{"formula": "Ag2MgSnSe4", "sg": "I-4", "xc": "r2SCAN+rVV10", "band centre from the valence band top (filled shells, Se 4p) [eV]": -2.69}
{"formula": "orthorhombic Sr₂CeHgS₅", "sg": "#36", "xc": "r2SCAN+rVV10", "band centre from the valence band top (filled shells, S 3p) [eV]": -1.94}
{"formula": "orthorhombic Sc₃AlTe₆", "sg": "#36", "xc": "r2SCAN+rVV10", "band centre from the valence band top (filled shells, Te 5p) [eV]": -2.53}
{"formula": "Cs3Sc2As3", "sg": "P21/m", "xc": "r2SCAN+rVV10", "band centre from the valence band top (filled shells, As 4p) [eV]": -1.32}
{"formula": "orthorhombic Na₂LiInSb₂", "sg": "#72", "xc": "r2SCAN+rVV10", "band centre from the valence band top (filled shells, Sb 5p) [eV]": -1.81}
{"formula": "trigonal CsZnPuCl₆", "sg": "#149", "xc": "r2SCAN+U", "band centre from the valence band top (filled shells, Pu 5f) [eV]": -0.57, "electrons per atom (filled shells, Cl 3p)": 5.5, "band centre from the valence band top (filled shells, Cl 3p) [eV]": -2.72}
{"formula": "orthorhombic KIn₂Sn₂Br₇", "sg": "#44", "xc": "r2SCAN+rVV10", "band centre from the valence band top (filled shells, Sn 5s) [eV]": -5.80, "electrons per atom (filled shells, Sn 5p)": 1.6, "electrons per atom (filled shells, Br 4p)": 5.4, "band centre from the valence band top (filled shells, Br 4p) [eV]": -2.97}
{"formula": "monoclinic PaHI₆", "sg": "#12", "xc": "r2SCAN+rVV10", "band centre from the valence band top (filled shells, I 5p) [eV]": -1.69}
{"formula": "trigonal HgNpGeI₆", "sg": "#149", "xc": "r2SCAN+rVV10", "band centre from the valence band top (filled shells, Ge 4s) [eV]": -7.14, "electrons per atom (filled shells, Ge 4p)": 1.9, "electrons per atom (filled shells, I 5p)": 5.1, "band centre from the valence band top (filled shells, I 5p) [eV]": -2.61}
{"formula": "orthorhombic Pb₃MnCl₈", "sg": "#21", "xc": "r2SCAN+U+rVV10", "band centre from the valence band top (filled shells, Cl 3p) [eV]": -2.36}
{"formula": "monoclinic CsTlSnSe₃", "sg": "#12", "xc": "r2SCAN+rVV10", "band centre from the valence band top (filled shells, Sn 5s) [eV]": -7.71, "electrons per atom (filled shells, Sn 5p)": 2.1, "electrons per atom (filled shells, Se 4p)": 4.6, "band centre from the valence band top (filled shells, Se 4p) [eV]": -1.57}
{"formula": "CsNaSn2I6", "sg": "R3", "xc": "r2SCAN+rVV10", "band centre from the valence band top (filled shells, I 5p) [eV]": -2.52}
{"formula": "trigonal CsTlSnBr₆", "sg": "#149", "xc": "r2SCAN+rVV10", "band centre from the valence band top (filled shells, Sn 5s) [eV]": -7.61, "electrons per atom (filled shells, Sn 5p)": 1.9, "electrons per atom (filled shells, Br 4p)": 5.4, "band centre from the valence band top (filled shells, Br 4p) [eV]": -1.46}
{"formula": "monoclinic Cs₃Tl₂InCl₆", "sg": "#12", "xc": "r2SCAN+rVV10", "band centre from the valence band top (filled shells, In 5s) [eV]": -1.89, "electrons per atom (filled shells, In 5p)": 0.7, "electrons per atom (filled shells, Cl 3p)": 5.6, "band centre from the valence band top (filled shells, Cl 3p) [eV]": -2.03}
{"formula": "monoclinic Na₃CdSbSe₄", "sg": "#14", "xc": "r2SCAN+rVV10", "band centre from the valence band top (filled shells, Se 4p) [eV]": -1.67}
{"formula": "monoclinic Rb₃CeBi₂Te₆", "sg": "#12", "xc": "r2SCAN+rVV10", "band centre from the valence band top (filled shells, Bi 6s) [eV]": -11.03, "electrons per atom (filled shells, Bi 6p)": 2.5, "electrons per atom (filled shells, Te 5s)": 1.8, "band centre from the valence band top (filled shells, Te 5s) [eV]": -10.60, "electrons per atom (filled shells, Te 5p)": 4.7, "band centre from the valence band top (filled shells, Te 5p) [eV]": -2.08}